First-principles data

formula  space group  method  result
Na₃Tl₃OsO₈  #12  r²SCAN  maximum integrated spin magnetization within an atomic sphere 0.93 μB
Ca₂ZrSi₄O₁₂  #11  r²SCAN  K/G 1.92; longitudinal sound velocity v_L 7.13 km/s; transverse elastic wave velocity v_t 3.95 km/s; mean sound velocity v_m 4.40 km/s; Debye temperature T_D 551 K; κ_L,min 1.5 W/m·K